DFT results

According to MACE-MPA-0 (machine-learned potential), the Va_{Cd}^0 defect in zinc-blende CdTe (tellurium-rich, 32 atoms/cell) has a formation energy of 0.31 eV.

According to HSE, the ordered MgS0.5Se0.5(11-20) surface (P3m1) (d_slab = 6.2 Å) has an electron affinity of 2.89 eV.

At the rVV10 level, the Ge_{Se}^0 defect (site 1 of 3) in SnGe3S2Se2 (Pm) (32-atom supercell) shows an average outward relaxation of the first-neighbor shell around the defect of 0.011 Å and a maximum host-atom displacement of 0.231 Å.

At the GGA-PBEsol level, K2RbTi3P3Br6 (P-62m) shows an E_form of -1.10 eV/atom.

According to MACE-MPA-0 (machine-learned potential), GeSi2C2Sn (I-4m2) (remark: doubtful: it relaxed to a cell whose proportions differ from the given one's by over 8%) has a G_H of 46.85 GPa, a Hill Young's modulus E_H of 123.8 GPa, an elastic constant C11 of 177.9 GPa, an elastic constant C12 of 56.11 GPa, an elastic constant C13 of 101.3 GPa and an elastic constant C33 of 172.3 GPa.

At the r2SCAN+rVV10 level, the AlTi(1 0 0) surface (P4/nmm) (d_slab = 5.6 Å) shows a mean density of states in a window of roughly ±0.2 eV centred on E_F of 0.712 states/eV per atom.

According to HSE06@PBE, the Mg3SSeTe(11-20) surface (P3m1) (d_slab = 10.6 Å) has a calculated direct gap E_g,dir of 2.942 eV.

At the GGA-PBE level, NiPtGe2 (Pmc2_1) shows an average volume per atom of 15.5 A^3/atom.